## cubic Na$_{2}$TaBiO$_{6}$ (Fm$\bar{3}$m)
r2SCAN results
electron effective mass: 0.28 m_e

## tetragonal CsClF (I4/mmm)
PBEsol results
electron effective mass: 2.07 m_e

## cubic Li$_{3}$TaTe$_{4}$ (P$\bar{4}$3m)
PBEsol results
electron effective mass: 1.20 m_e

## monoclinic PdPt$_{3}$Ag$_{2}$S$_{6}$ (C2/m)
r2SCAN+SOC results
remark: doubtful
electron effective mass: 0.27 m_e